Calculated properties

PdSi in Pnma, on the lattice of PdGe by DFT-r2SCAN → mean distance to the nearest neighbour 2.477 Å, mean distance from the Si site to its 8 nearest neighbours 2.660 Å
ScTe (scandium monotelluride) in P6_3/mmc, no. 194, uniaxial ε_[0001] = +3%, ε_⊥ = 0 by DFT-r2SCAN → mean distance to the nearest neighbour 2.956 Å, shortest distance from Te to its first shell of neighbours 2.937 Å, longest distance from Te to its first shell of neighbours 3.012 Å
Ca2P in R-3m, no. 166, (0001) in-plane biaxial strain of -1.5%, no out-of-plane cell relaxation by r2SCAN+D3(BJ) → mean distance to the nearest neighbour 2.802 Å, shortest distance from P to its first shell of neighbours 2.802 Å, longest distance from P to its first shell of neighbours 2.802 Å
W3MoSe5Te3 in P3m1, -1.5% biaxial strain in the (0001) plane, other dimensions held by rev-vdW-DF2 → mean distance to the nearest neighbour 2.604 Å, shortest distance from Te to its first shell of neighbours 2.715 Å, longest distance from Te to its first shell of neighbours 2.724 Å
LiPSe2 in Cc, no. 9, (100) in-plane biaxial strain of +2.4%, no out-of-plane cell relaxation by DFT-PBE → mean distance to the nearest neighbour 2.412 Å, shortest distance from P to its first shell of neighbours 2.237 Å, longest distance from P to its first shell of neighbours 2.377 Å
LiTaO3 (lithium metatantalate) in R-3c, no. 167, uniaxial ε_[0001] = +2%, ε_⊥ = 0 by DFT-PBEsol → mean distance to the nearest neighbour 1.985 Å, shortest distance from Ta to its first shell of neighbours 1.989 Å, longest distance from Ta to its first shell of neighbours 1.989 Å
Ta2NbV2C5 in Cm, no. 8, [100]–[010] shear strain: +3.6% by DFT-PBE → mean distance to the nearest neighbour 2.108 Å, shortest distance from Ta to its first shell of neighbours 2.102 Å, longest distance from Ta to its first shell of neighbours 2.315 Å
Mg3ZnO4 in Pmm2, +1.5% biaxial strain in the (010) plane, other dimensions held by DFT-PBEsol → mean distance to the nearest neighbour 2.037 Å, shortest distance from O to its first shell of neighbours 2.030 Å, longest distance from O to its first shell of neighbours 2.116 Å
Pt3MnO8 in C2/m, no. 12, (001) in-plane biaxial strain of +1.5%, no out-of-plane cell relaxation by DFT-PBE → mean distance to the nearest neighbour 1.981 Å, shortest distance from Pt to its first shell of neighbours 2.022 Å, longest distance from Pt to its first shell of neighbours 2.055 Å
PtSn3S7Se in R3m, no. 160, uniaxial ε_[0001] = +1%, ε_⊥ = 0 by DFT-PBEsol → mean distance to the nearest neighbour 2.477 Å, shortest distance from Pt to its first shell of neighbours 2.387 Å, longest distance from Pt to its first shell of neighbours 2.391 Å
Al4Ni3Pt in P4/mmm, no. 123, [001]–[110] shear strain: +3.6% by DFT-r2SCAN → mean distance to the nearest neighbour 2.464 Å, shortest distance from Pt to its first shell of neighbours 2.601 Å, longest distance from Pt to its first shell of neighbours 3.123 Å
MnBaSb2 in I4/mmm, no. 139, uniaxial ε_[110] = +1.5%, ε_⊥ = 0 by DFT-r2SCAN → mean distance to the nearest neighbour 3.077 Å, shortest distance from Mn to its first shell of neighbours 2.778 Å, longest distance from Mn to its first shell of neighbours 2.778 Å
Ti2YKO6 in Cm, no. 8, cell parameters taken from KLaTi2O6 by DFT-PBE → mean distance to the nearest neighbour 2.017 Å, mean distance from the Y site to its 12 nearest neighbours 2.710 Å
TiIrCoRuSi8 in Pmm2, no. 25, cell parameters taken from RuCoIrNiSi8 by DFT-PBEsol → mean distance to the nearest neighbour 2.307 Å, mean distance from the Ti site to its 8 nearest neighbours 2.483 Å
TaVNb2O10 in P1, -4.5% biaxial strain in the (010) plane, other dimensions held by DFT-PBE → mean distance to the nearest neighbour 1.801 Å, shortest distance from Nb to its first shell of neighbours 1.773 Å, longest distance from Nb to its first shell of neighbours 2.194 Å
Ga2InPAs2 in P3m1, no. 156, uniaxial ε_[11-20] = +3%, ε_⊥ = 0 by DFT-PBE → mean distance to the nearest neighbour 2.507 Å, shortest distance from In to its first shell of neighbours 2.591 Å, longest distance from In to its first shell of neighbours 2.620 Å
TiSnO2Se in Pmm2, no. 25, cell parameters taken from SnTiO2S by DFT (LDA) → mean distance to the nearest neighbour 2.123 Å, mean distance from the Se site to its 4 nearest neighbours 2.610 Å
Al2InP2As in P3m1, no. 156, [1-100]–[11-20] shear strain: +3.38% by DFT-PBE → mean distance to the nearest neighbour 2.444 Å, shortest distance from In to its first shell of neighbours 2.570 Å, longest distance from In to its first shell of neighbours 2.581 Å
Zn2MgS3 in Pmn2_1, no. 31, cell parameters taken from MgCd2S3 by DFT-PBEsol → mean distance to the nearest neighbour 2.457 Å, mean distance from the Zn site to its 4 nearest neighbours 2.464 Å
Al4GaAs5 in R3m, no. 160, uniaxial ε_[0001] = +2.4%, ε_⊥ = 0 by DFT-PBEsol → mean distance to the nearest neighbour 2.472 Å, shortest distance from As to its first shell of neighbours 2.471 Å, longest distance from As to its first shell of neighbours 2.500 Å
Zn4MgO5 in Cm, no. 8, (100) in-plane biaxial strain of +1%, no out-of-plane cell relaxation by DFT-r2SCAN → mean distance to the nearest neighbour 1.981 Å, shortest distance from Mg to its first shell of neighbours 1.973 Å, longest distance from Mg to its first shell of neighbours 1.980 Å
LiIr2Tl in P63/mmc, on the lattice of LiCo2Tl by DFT-PBEsol → mean distance to the nearest neighbour 2.466 Å, mean distance from the Ir site to its 11 nearest neighbours 2.629 Å
HfTe2 (hafnium(IV) telluride), sheet by DFT-PBEsol → mean distance to the nearest neighbour 2.861 Å, height between the outermost atoms 3.565 Å, lattice constant a 3.876 Å, mean distance from the Te site to its 3 nearest neighbours 2.861 Å
B2NAs in P-6m2, no. 187, cell parameters taken from B2NP by rVV10 → mean distance to the nearest neighbour 1.690 Å, mean distance from the As site to its 3 nearest neighbours 1.690 Å